According to GGA-PBEsol, MgAsSe2Br in C2/m, No. 12 has a formation enthalpy of -0.78 eV per atom.